Simulation summary

| compound | case | theory | remark | result |
|---|---|---|---|---|
| amorphous SiO2 with 4.1 F per nm² | etch step (*O)2SiF2 + HF(g) + NH3(g) → (*O)SiF3 + *OH + NH3(g) (HF breaking the Si-O back bond, with NH3 as the proton's relay; once the site has reacted with 1 HF), at the Si that starts bonded to F at 1.56, F at 1.57, O at 1.60 and O at 1.60 Å, whose 1.60 Å bond breaks, 1.45 nm² cell | transition-state theory on HSE06-D3(BJ)//r2SCAN+rVV10 with a CCSD(T) cluster correction | r2SCAN+rVV10 missed its lab check on barriers; one patch of a glass that a learned potential made; one site of one small amorphous model; the products lie above the transition state; the surface is metastable, as it has a lower form | decimal logarithm of the rate constant for barrier crossing from an intermediate, k in s⁻¹, 25 °C 9.4; decimal logarithm of the rate constant for barrier crossing from an intermediate, k in s⁻¹, 250 °C 11.3; decimal logarithm of the rate constant for barrier crossing from an intermediate, k in s⁻¹, 600 °C 12.3 |
| β-Si3N4(0001) with 6.0 NH2 and 6.0 NH per nm² | reaction Ta-N-H* + AlCl3 → Ta-N-AlCl2* + HCl (next cycle's ligand exchange; following N-H* + TaCl5 → N-TaCl4* + HCl and then N-TaCl4* + NH3 → N-TaCl3(NH2)* + HCl and then N-TaCl3(NH2)* + NH3 → N-TaCl2(NH2)2* + HCl and then N-TaCl2(NH2)2* + NH3 → N-TaCl(NH2)3* + HCl and then N-TaCl(NH2)3* + NH3 → N-Ta(NH2)4* + HCl; the grafted Ta is bonded to one NH of the surface), 1.50 nm² cell | transition-state theory on HSE06-D3(BJ)//r2SCAN+rVV10 | r2SCAN+rVV10 missed its lab check on barriers; a higher saddle may lie on the way; a lower path may exist; the products lie above the transition state | log k (k in s⁻¹) for crossing the barrier from an intermediate, 100 °C -4.1; log k (k in s⁻¹) for crossing the barrier from an intermediate, 200 °C -0.5; log k (k in s⁻¹) for crossing the barrier from an intermediate, 300 °C 1.8; log k (k in s⁻¹) for crossing the barrier from an intermediate, 400 °C 3.4 |
| NH2/H-terminated GaN(10-10) (one NH2 per surface Ga, one H per surface N) | reaction N-H* + TiCl4 → N-TiCl3* + HCl (first ligand exchange), simulation cell of area 0.99 nm² | transition-state theory on rev-vdW-DF2//r2SCAN+rVV10 | r2SCAN+rVV10 missed its lab check on barriers; a higher saddle may lie on the way; the products lie above the transition state | log10 k for the surface reaction of the adsorbed reactant (k in s⁻¹, 100 °C) 0.8; log10 k for the surface reaction of the adsorbed reactant (k in s⁻¹, 200 °C) 3.2; log10 k for the surface reaction of the adsorbed reactant (k in s⁻¹, 300 °C) 4.8; log10 k for the surface reaction of the adsorbed reactant (k in s⁻¹, 400 °C) 5.9 |
| OH-terminated Si(111) (one OH per top-layer Si) | etch step (*Si)3Si(OH) + HF(g) + H2O(g) → (*Si)3SiF + H2O(g) + H2O(g) (HF replacing OH, with H2O as the proton's relay), in-plane cell area of 1.15 nm² | transition-state theory on r2SCAN+rVV10 | this method missed its lab check on barriers; a higher saddle may lie on the way; the products lie above the transition state | log₁₀ of the surface reaction rate constant k (s⁻¹) from the adsorbed state at 25 °C -3.0; log₁₀ of the surface reaction rate constant k (s⁻¹) from the adsorbed state at 250 °C 3.7; log₁₀ of the surface reaction rate constant k (s⁻¹) from the adsorbed state at 600 °C 7.3 |
| bare HfO2(-111) in the monoclinic phase | reaction SiH3* → SiH2* + H* (further dissociation; following SiH3(NiPr2) → SiH3* + NiPr2*; the grafted Si is bonded to one O of the surface), simulation cell of area 1.31 nm² | transition-state theory on RPBE//r2SCAN+rVV10 | not checked against measurements | log10 of the barrier-crossing rate constant (k in s⁻¹) at 100 °C -1.9; log10 of the barrier-crossing rate constant (k in s⁻¹) at 200 °C 1.0; log10 of the barrier-crossing rate constant (k in s⁻¹) at 300 °C 2.9; log10 of the barrier-crossing rate constant (k in s⁻¹) at 400 °C 4.2 |
| hydroxylated rutile SnO2(110) with 4.7 on-top OH and 4.7 bridging OH per square nanometre | reaction O-H* + O-SnCl3* → (O)2SnCl2* + HCl (later ligand exchange; following O-H* + SnCl4 → O-SnCl3* + HCl; the grafted Sn is bonded to one O and one OH of the surface), surface supercell of 1.29 nm² | transition-state theory on ωB97M-V//r2SCAN+rVV10 | r2SCAN+rVV10 missed its lab check on barriers; sensitive to the slab's thickness; the products lie above the transition state | log10(k/s⁻¹) at 100 °C -1.2; log10(k/s⁻¹) at 200 °C 1.7; log10(k/s⁻¹) at 300 °C 3.6; log10(k/s⁻¹) at 400 °C 5.0 |
| otherwise H-terminated Ge(001)-(2×1) | reaction F* + H* → HF(g) (recombinative desorption) at facing atoms of two dimer rows (Ge-F and Ge-H), surface supercell of 2.56 nm² | transition-state theory on HSE06-D3(BJ)//r2SCAN+rVV10 with a ωB97M-V cluster correction | r2SCAN+rVV10 missed its lab check on barriers; a state with two lone dangling bonds may have a lower, spin-polarized form | log10(k/s⁻¹) at 300 °C -7.6; log10(k/s⁻¹) at 400 °C -4.5; log10(k/s⁻¹) at 500 °C -2.1 |
| chlorinated α-Al2O3(0001), 5.1 Cl (terminal) and 5.1 OH (bridging) per square nanometre | reaction O-H* + HfCl4 → O-HfCl3* + HCl (first ligand exchange), simulation cell of area 1.37 nm² | transition-state theory on rev-vdW-DF2//r2SCAN+rVV10 | r2SCAN+rVV10 missed its lab check on barriers | log10 k for the surface reaction of the adsorbed reactant (k in s⁻¹, 300 °C) -3.5; log10 k for the surface reaction of the adsorbed reactant (k in s⁻¹, 400 °C) -1.1 |
| Si0.5Ge0.5(100)-(2×1), with one H on each dimer atom | reaction Si-H* + InMe3 → Si-InMe2* + CH4 (ligand exchange on a hydrogen-ended surface), 1.22 nm² cell | transition-state theory on ωB97M-V//r2SCAN+rVV10 with a CCSD(T) cluster correction | not checked against measurements; one random arrangement of the alloy | log10 k (s⁻¹) for barrier crossing from the adsorbed state, 300 °C 1.1; log10 k (s⁻¹) for barrier crossing from the adsorbed state, 400 °C 2.8 |
| bixbyite In2O3(111) with a bridging hydroxyl coverage of 3.4 OH/nm² | reaction O-ZnMe* + H2O → O-Zn(OH)* + CH4 (co-reactant's ligand exchange; following O-H* + ZnMe2 → O-ZnMe* + CH4; the grafted Zn is bonded to one O and one OH of the surface), surface supercell of 1.78 nm² | transition-state theory on ωB97M-V//r2SCAN+rVV10 | r2SCAN+rVV10 missed its lab check on barriers | log10 k (s⁻¹) for barrier crossing from the adsorbed state, 400 °C 2.5 |
| hydroxylated wurtzite ZnO(0001) surface with a bridging OH density of 5.6 nm⁻² | reaction O-Sn(OMe)3* + H2O → O-Sn(OH)(OMe)2* + MeOH (co-reactant's ligand exchange; following O-H* + Sn(OMe)4 → O-Sn(OMe)3* + MeOH; the grafted Sn is bonded to one O and one OH of the surface), surface supercell of 1.08 nm² | transition-state theory on ωB97M-V//r2SCAN+rVV10 | r2SCAN+rVV10 missed its lab check on barriers; a higher saddle may lie on the way; the barrier may be largely the molecule's release from another site; the polar slab has an unscreened field; the products lie above the transition state | log10 k (s⁻¹) for barrier crossing from the adsorbed state, 400 °C 7.6 |
| non-crystalline InGaZnO4 with 6.9 surface OH per nm² | reaction O-Hf(C5H5)(NMe2)2* + H2O → O-Hf(C5H5)(NMe2)(OH)* + HNMe2 (co-reactant's ligand exchange; following O-H* + HfCp(NMe2)3 → O-Hf(C5H5)(NMe2)2* + HNMe2; the grafted Hf is bonded to two O of the surface), surface supercell of 1.16 nm² | transition-state theory on rev-vdW-DF2//r2SCAN+rVV10 | r2SCAN+rVV10 missed its lab check on barriers; a higher saddle may lie on the way; a lower path may exist; one patch of a glass that a learned potential made; the products lie above the transition state; the saddle may be that of another motion | log10 k (s⁻¹) for barrier crossing from the adsorbed state, 300 °C 8.1; log10 k (s⁻¹) for barrier crossing from the adsorbed state, 400 °C 9.0 |
| bare bixbyite-type Y2O3(111) | ligand transfer O* + COF2 → O-COF* + F*, which hands F to a top Y atom (originally bonded to 5 O), cell area 1.94 nm² | transition-state theory on ωB97M-V//r2SCAN+rVV10 | not checked against measurements; a higher saddle may lie on the way; the saddle covers only a later part of the step | log10 k (k in s⁻¹) at 150 °C, starting from the adsorbed state 3.7; log10 k (k in s⁻¹) at 250 °C, starting from the adsorbed state 5.6; log10 k (k in s⁻¹) at 350 °C, starting from the adsorbed state 6.9 |
| clean GaN(10-10) apart from one In atom occupying the nearest like top-layer site not bonded to the site | reaction CH3* + H* → CH4(g) (recombinative desorption) at two bonded surface atoms (Ga-CH3 and N-H), surface supercell of 1.32 nm² | transition-state theory on rev-vdW-DF2//r2SCAN+rVV10 | r2SCAN+rVV10 missed its lab check on barriers | log10(k/s⁻¹) at 700 °C 1.7; log10(k/s⁻¹) at 900 °C 3.7; log10(k/s⁻¹) at 1100 °C 5.1 |